Calculated properties

According to HSE06-D3(BJ)//r2SCAN+rVV10 with a CCSD(T) cluster correction, the etch step (*O)3SiF + H2S(g) → (*O)2SiF(SH) + *OH (H2S breaking the Si-O back bond) on amorphous SiO2 slab terminated with OH at an areal density of 4.1 nm⁻² (Si site, starting coordination 1 F (1.58 Å) + 3 O (1.60, 1.61, 1.63 Å), rupture of the 1.63 Å bond, lateral cell area 1.45 nm²) (remark: r2SCAN+rVV10 missed its lab check on barriers; one patch of a glass that a learned potential made; one site of one small amorphous model; the reference surface relaxed to a lower form; the surface is metastable, as it has a lower form) has a reaction barrier measured from the adsorbed initial state of 2.24 eV, a barrier height relative to the separated reactants of 1.80 eV, an activation energy of the reverse reaction of 2.08 eV and an overall activation energy (maximum energy increase from any state to any subsequent state) of 2.24 eV.

According to r2SCAN+rVV10, the reaction SiHSiH3(g) + H* → SiH2(SiH3)* (insertion in a surface bond) at a surface Si atom on hydrogen-covered silicon (111) surface (A = 1.15 nm² per surface cell) (remark: not checked against measurements; no saddle was found) has a reaction barrier referenced to the starting point of the path of 0.00 eV.